Computed values

compound; case; functional; remark; result
a-InGaZnO (In:Ga:Zn = 3:1:2); "O atom (of a hydroxyl; neighbours Ga at 1.92 Å (which has 5 O), Zn at 2.07 Å (4 O), In at 2.52 Å (5 O); H at 0.992 Å; 0.99 Å from the defect) at interstitial H (charge +1; as a hydroxyl; nearest metals Zn at 2.3 Å, Ga at 2.4 Å, Zn at 2.7 Å, In at 2.8 Å and Ga at 2.9 Å)"; LAK with a full core hole on r2SCAN geometries; "such values missed their lab check; a learned potential made the glass"; "O K-edge NEXAFS onset shift referenced to the same atom without the defect 2.12 eV; O K-edge XAS centroid shift vs. the same atom in the defect-free structure 0.87 eV"
Mn at the Σ3 (111)[11̄0] STGB in bcc Mo; substituting for Mo, 5.82 solute atoms per nm²; PBEsol + Landauer transport; "the same calculation in r2SCAN missed its lab check on pure metals' clean boundaries; the functionals differ widely on the added resistance; what a magnetic solute adds depends strongly on the functional; the functionals differ on the solute's moment; may not be converged; its magnetic state is unsure"; "segregation-induced change in GB specific resistance 0.34 fΩ m²; area-specific resistance 1.11 fΩ m²; mean reflection coefficient for electrons 58.2 %; ballistic Landauer conductance per unit area 0.5228 ×10¹⁵ S/m²"